BaPtZnGa [R3m], neutral V(Ba), 32 atoms per supercell, pure elements as reference / PET-OMAD-S (machine-learned potential) / ΔEf 2.04 eV
WSeTe [P-3m1], freestanding sheet, 1L / r2SCAN meta-GGA (remark: doubtful) / CBM depth below vacuum 3.96 eV
cuprostibite (Cu2Sb), neutral Cu(Sb), 24 atoms per supercell / GGA-PBE / average nearest-neighbor outward relaxation at the defect site -0.057 Å / displacement d_max of the most displaced host atom 0.135 Å
(11-20)-oriented NaYO2 surface [R-3m], 6.8-Å-thick slab / DFT-LDA (remark: doubtful: it includes the strain energy of another functional's geometry) / surface energy σ 1.52 J m⁻²